First-principles data

[HSE06] CaTl2I4 in C2/m, -2.4% uniaxial strain along [010]: theoretical smallest direct gap = 3.559 eV
[PET-MAD-S 1.6 (machine-learned potential)] CsBa2F5 in I4/mmm (remark: without LO-TO splitting): highest zone-center phonon = 317 cm-1
[r²SCAN] monoclinic In3Ag2Ir in #10: mean distance from the In site to its first shell of neighbours = 3.007 Å
[PBEsol] orthorhombic strontium zirconium trioxide in #62 (remark: without LO-TO splitting): highest zone-center phonon = 776 cm-1
[r²SCAN] hexagonal BiSnCu in #186, under an applied pressure of 2 GPa: volume = 24 Å³/atom
[HISS] orthorhombic Bi2NbTaO10 in #38: theoretical band gap = 4.1 eV
[M05-2X] rhombohedral CaZrO3 (calcium zirconium trioxide) in #167: theoretical smallest direct gap = 8.908 eV
[WC] tetragonal Pt2Mn3 in #123, +1% [100] uniaxial strain (remark: not the ground state; doubtful): magnetic moment = 1.8 μB/atom
[HSE06] monoclinic SnCaS2 in #11, cell parameters taken from SrSnS2: theoretical smallest direct gap = 1.047 eV
[PET-OMAD-S (machine-learned potential)] cubic IrTiP in #216: shear modulus (Hill average) = 57.12 GPa, Young's modulus (Hill average) = 155.4 GPa, elastic constant C11 = 230.1 GPa, elastic constant C12 = 162.1 GPa, elastic constant C44 = 80.86 GPa, Poisson's ratio (Hill average) = 0.360
[MACE-MPA-0 (machine-learned potential)] tetragonal Pd2TiHf3 in #99, (001) in-plane biaxial strain of -2.4%, no out-of-plane cell relaxation: lowest optical phonon at the zone centre (negative if imaginary) = 64.00 cm⁻¹
[LDA] rhombohedral YRbSeTe in #160: hole mass (harmonic mean over directions) = 0.366 m_e